First-principles data

Fe2MnGa (space group Immm) / r²SCAN / bandwidth of hyperbolic dispersion 0.00 eV / ⟨ε2^inter⟩ (800–2500 nm) 30
Ca2NiCu4Ga3 (space group P-4m2) / r²SCAN / bandwidth of hyperbolic dispersion 0.00 eV / ⟨ε2^inter⟩ (800–2500 nm) 35
Sc2Ni4ZnGa3 (space group P-4m2) / r²SCAN / bandwidth of hyperbolic dispersion 0.00 eV / ⟨ε2^inter⟩ (800–2500 nm) 48
Au3GeSb2 (space group I4/mmm) / r²SCAN / bandwidth of hyperbolic dispersion 0.00 eV / ⟨ε2^inter⟩ (800–2500 nm) 61
PdAs (space group Pnma) / r²SCAN / bandwidth of hyperbolic dispersion 0.00 eV / ⟨ε2^inter⟩ (800–2500 nm) 48
Ca2AuZn5 (space group Cmcm) / r²SCAN / bandwidth of hyperbolic dispersion 0.00 eV / ⟨ε2^inter⟩ (800–2500 nm) 54
SrPdGe (space group P2_1/c) / r²SCAN / bandwidth of hyperbolic dispersion 0.00 eV / ⟨ε2^inter⟩ (800–2500 nm) 28
SrLa2Ag3 (space group P4/mmm) / r²SCAN / bandwidth of hyperbolic dispersion 0.00 eV / ⟨ε2^inter⟩ (800–2500 nm) 26
CaCu6Sb2 (space group P4/mmm) / r²SCAN / bandwidth of hyperbolic dispersion 0.00 eV / ⟨ε2^inter⟩ (800–2500 nm) 28
Pt8Zn2As (space group P4/mmm) / r²SCAN / bandwidth of hyperbolic dispersion 0.00 eV / ⟨ε2^inter⟩ (800–2500 nm) 42
ScMg2Au2 (space group Pmmn) / r²SCAN / bandwidth of hyperbolic dispersion 0.00 eV / ⟨ε2^inter⟩ (800–2500 nm) 38
Zr2FeNi3 (space group R-3m) / r²SCAN / bandwidth of hyperbolic dispersion 0.00 eV / ⟨ε2^inter⟩ (800–2500 nm) 52